rev-vdW-DF2//r2SCAN+rVV10 run on α-AlF3(01-12) plus one AlF3 unit, reaction Al* + 3 F* + 3 SiI4(g) → AlI3(g) + 3 SiFI3(g) at the added Al atom (originally bonded to 5 F), A = 1.92 nm² per surface cell (remark: r2SCAN+rVV10 missed its lab check on which materials etch) finished: overall reaction energy per atom removed = 2.36 eV
DFT (PBEsol) run on TiO2 (structure type: anatase), biaxially strained (001) film, ε = -3%, space group I41/amd (remark: not checked against measurements) finished: minimum Γ-point optical phonon wavenumber (24-atom cell, without LO/TO splitting) = 34 cm⁻¹, highest Γ-point optical phonon frequency (24-atom cell, without LO-TO splitting) = 855 cm⁻¹
r2SCAN+rVV10 run on Ti_4 supported on non-terminated Si(100) with a p(2×2) buckled-dimer structure, lowest-energy flat-lying configuration (remark: may include a change of the surface itself; an atom lies within the surface; the flat form isn't level) finished: shortest Ti-Ti distance in the cluster = 2.69 angstrom, distance to the nearest surface Si atom = 2.42 angstrom, Hirshfeld net spin population N↑ − N↓ of the cluster = 1.4 μ_B, cluster–support adhesion energy, E_adh (gas-phase cluster fixed in the adsorbed geometry as reference, positive for binding) = 15.73 eV
DFT (PBEsol) run on α-cristobalite SiO2(101) with 4.9 single silanols per nm², band of the O-H stretch of weakly hydrogen-bonded OH bonded to Si (2 modes per cell) at the reacting site before the step O-H* + Mo(NtBu)2(NMe2)2 → O-Mo(NtBu)2(NMe2)* + HNMe2, 1.6 nm² cell (remark: not checked against measurements) finished: out-of-plane IR intensity per cell = 28 km/mol
ωB97M-V//r2SCAN+rVV10 run on amorphous Si3N4 surface with 4.3 NH2 nm⁻² and 4.3 NH nm⁻², reaction [C2H3O2]* + Ru(EtCp)(dmpd) → dmpd* + [C2H3O2]Ru(EtCp) (Ru(EtCp)(dmpd) = (2,4-dimethylpentadienyl)(ethylcyclopentadienyl)ruthenium) at a full inhibitor layer of acetic acid (bound by AcOH + NH2* → C2H3O2* + NH3; 4.3 per nm²), less one molecule per cell,, slab cell with a surface area of 1.16 nm² (remark: not checked against measurements; from a constrained structure, not a true saddle; its edge-sharing tetrahedra may be unusually reactive; one patch of a glass that a learned potential made; the slab has a lower form) finished: ΔE‡ relative to the separated reactants = 3.81 eV, transition-state energy relative to the adsorbed state = 4.97 eV
ωB97M-V//ωB97X-D3(BJ) run on loss of Cl⁺ from gas-phase GaCl2⁺ leaving neutral GaCl (remark: not checked against measurements) finished: dissociation energy at 0 K = 6.83 eV
HSE06 ΔSCF on r2SCAN geometries run on BN in F-43m, O on N's site, charge +1, atom: B with 3 N at 1.53 Å and 1 O at 1.65 Å, 1.6 Å from the defect (remark: such values missed their lab check, which had only other elements) finished: ΔE_B(B 1s) relative to the perfect crystal = 1.71 eV
DFT (r2SCAN) run on amorphous 3:2:1 indium-gallium-zinc oxide, O atom (bonded to 2 In and 1 Ga; 2.52 Å from the defect) at an O vacancy holding one H (charge -1; as H on metal; the missing O was bonded to 3 In and 1 Ga; nearest metals Ga at 1.6 Å, In at 1.7 Å, In at 2.3 Å, In at 2.5 Å and Ga at 3.7 Å) (remark: not checked against measurements; a learned potential made the glass; it may ionize in a larger cell; metals trap two of the electrons, and in HSE06 such forms are almost never as stable as charge +1; without the cell's charged background, about 0.2 eV higher per unit of positive charge; with the core hole its sign may differ) finished: O 1s binding energy shift without final-state effects, relative to the O average in the defect-free film = -0.15 eV, O 1s binding energy shift in the initial-state approximation, relative to the same atom without the defect = -0.09 eV
HSE06 ΔSCF on r2SCAN geometries run on amorphous 1:3:2 indium-gallium-zinc oxide, O atom (neighbours Ga at 1.90 Å (which has 4 O), Ga at 2.04 Å (5 O), Zn at 2.05 Å (4 O); 2.38 Å from the defect) at an O vacancy (charge +2; the missing O was bonded to 2 In, 1 Ga and 1 Zn; nearest metals In at 2.1 Å, Ga at 2.2 Å, Zn at 2.5 Å, Zn at 3.6 Å and In at 3.6 Å) (remark: not checked against measurements; a learned potential made the glass; without the cell's charged background, about 0.2 eV higher per unit of positive charge) finished: O 1s core-level shift (CLS) from the mean O binding energy in the pristine film = 0.14 eV
DD-PBE0 + transition-state theory with r2SCAN prefactors run on oxygen vacancy in amorphous In–Ga–Zn–O (In:Ga:Zn = 3:1:2), average of all samples (remark: a learned potential made the glass; not checked against measurements) finished: activation energy E_a for diffusion of the defect with charge +2 between 100 and 400 °C = 1.44 eV
DFT (r2SCAN) run on polar Pca2₁ Hf0.5Zr0.5O2 with cation-site V and anion-site N fractions of 6.25% and 3.12% respectively, all stresses relaxed to zero, one SQS model Hf15Zr15V2O62N2, homogeneous (not domain-wall) switching with polar and spacer layers swapped (remark: not checked against measurements; another path to the same state is lower) finished: transition-state energy for polarization switching, relative to the initial polar state = 45.3 meV per formula unit
r2SCAN+rVV10 run on bare NiSi(010), in the setting Pnma, whose b is the shortest axis, reaction RuO4 → RuO3* + O*, 1.13 nm² cell (remark: a structure isn't fully relaxed; other bonds change too; the slab has a lower form) finished: Ru–O separation at the saddle point for the bond that breaks = 2.68 angstrom, lower limit on the imaginary-mode wavenumber at the TS = 48 cm⁻¹, ΔZPE‡ relative to the separated reactants = 0.03 eV
DD-PBE0 on r2SCAN+rVV10 geometries run on rutile TiO2 supercell (16 formula units) containing 1 oxygen vacancy and 2 Al substituting for Ti, lowest arrangement found, (110) film at -2% biaxial strain, space group Fmm2 (remark: not checked against measurements; the rutile cell can't hold a distortion that may lower it; for one orientation of the dopants) finished: theoretical electronic band gap = 3.5 eV
r2SCAN+rVV10//rev-vdW-DF2 run on the reaction CH2CCH2* → CH2CCH* + H* on Ru(0001) (remark: not checked against measurements) finished: reaction energy at infinite separation of the adsorbed species = -0.56 eV
B2GP-PLYP-D3(BJ)//ωB97X-D3(BJ) run on the gas-phase ion-pair formation e⁻ + AlCpMe2 → AlMe2⁺ + Cp⁻ + e⁻ (remark: not checked against measurements) finished: thermodynamic threshold (T = 0 K) = 7.64 eV
r2SCAN ΔSCF on r2SCAN+rVV10 geometries run on non-crystalline Al2O3 carrying 7.2 OH per nm² of surface, F atom (bonded to Si; accepting an H bond from O; one of 2 alike) of intact adsorbed SiF2, adsorbed at a surface density of 0.90 × 10¹⁴ per cm² (remark: not checked against measurements; one small patch, and a learned potential made the glass; the surface is metastable, as it has a lower form; a bond of the surface opens) finished: chemical shift ΔE_b of the fluorine 1s binding energy relative to fluorine bonded to silicon in SiF2 vapour = -2.46 eV, initial-state contribution to the fluorine 1s chemical shift from fluorine bonded to silicon in SiF2 vapour = -1.23 eV, final-state component ΔE_final of the F 1s shift from F bonded to Si in SiF2 gas = -1.23 eV
r2SCAN-D4//ωB97X-D3(BJ) run on the gas-phase ion-pair formation e⁻ + 1-C6H12 → nPr⁺ (rearranged) + allyl⁻ + e⁻, parent molecule: 1-hexene, allyl: allyl radical (remark: not checked against measurements) finished: thermodynamic threshold (T = 0 K) = 9.57 eV
r2SCAN+rVV10//rev-vdW-DF2 run on the reaction Al(Me-amd)I2* → AlI2* + Me-amd* on Al/Co-terminated CoAl(110), Me-amd: N,N'-dimethylacetamidinate (remark: this method puts whole depositions too far uphill; an adsorbate has partly split; a bond is so stretched that an adsorbate may be little more than its pieces; the slab's lower magnetic state isn't used) finished: reaction energy at infinite separation of the adsorbed species = 0.46 eV
LAK on r2SCAN geometries run on amorphous InGaZnO4 generated with a cooling rate of 3 K/ps, Ga atom (bonded to 4 O; 2.43 Å from the defect) at interstitial H (charge -1; as a hydroxyl; nearest metals Ga at 2.4 Å, Zn at 2.5 Å, Zn at 2.6 Å, In at 2.7 Å and In at 2.8 Å) (remark: such values missed their lab check; a learned potential made the glass; metals trap two of the electrons, and in HSE06 such forms are almost never as stable as charge +1; includes a lasting rearrangement of the glass) finished: ⁷¹Ga quadrupole coupling constant (C_Q) = -14.5 MHz
r2SCAN+rVV10 run on a free-standing (011) film of 8 cation layers cut from monoclinic (P21/c) Hf0.5Zr0.5O2, Hf and Zr in alternate planes, at +3% biaxial strain, bare (remark: not checked against measurements) finished: mean cation–anion bond length in cation layer 1 (numbered from the higher-vacuum-level side) = 2.063 angstrom, mean cation–anion bond length in cation layer 2 (numbered from the higher-vacuum-level side) = 2.138 angstrom, mean cation–anion bond length in cation layer 3 (numbered from the higher-vacuum-level side) = 2.134 angstrom, mean cation–anion bond length in cation layer 4 (numbered from the higher-vacuum-level side) = 2.148 angstrom, mean cation–anion bond length in cation layer 5 (numbered from the higher-vacuum-level side) = 2.147 angstrom, mean cation–anion bond length in cation layer 6 (numbered from the higher-vacuum-level side) = 2.139 angstrom
TASK run on interstitial H near the interface of amorphous HfO2 on amorphous SiO2, 0.8 Å into the amorphous SiO2 from interface 1, bonded to 1 O at charge +1, bonded to 1 Hf at charge -1 (remark: one site in one model; includes a wider rearrangement of the stack; the H stays a proton, with its electrons on the stack's own atoms; not converged with the cell's size; the same calculation in HSE06 missed its lab check) finished: disproportionation energy U_eff for 2 D^q → D^(q+1) + D^(q−1), q = 0 = -2.68 eV
HISS + one-dimensional multiphonon theory with HSE06 coupling run on monoclinic ZrO2 in P2_1/c, no. 14, Hg substituting for Zr (Hg_Zr), spin-polarized, total moment 1 μB at charge state -1 and 0 μB at charge state -2 (remark: one charge is never the lowest (negative U); the carrier changes its orbital on the way; the host also self-traps holes; from an extrapolated curve; other routes probably dominate; near or past the s-wave limit, so it only shows fast capture; depends on where the coupling is taken; such values missed their lab check badly, and real capture can be far faster) finished: direct multiphonon-emission cross section for valence-band hole capture at room temperature, q = -2 = 3.8e-15 cm²
ωB97M-V//r2SCAN+rVV10 run on non-crystalline HfO2 with 6.7 surface OH groups per square nanometer, (tert-butyl)phosphine adsorbed, slab cell with a surface area of 1.19 nm² (remark: not checked against measurements; one patch of a glass that a learned potential made) finished: adsorption energy of the intact molecule, negative when bound = -1.07 eV
r2SCAN+rVV10 run on Ge(100)-(2×1), with one H on each dimer atom (remark: a thin slab's edges, which may be those of its other face) finished: VBM vs. vacuum = -4.90 eV, conduction band minimum relative to the vacuum level = -3.60 eV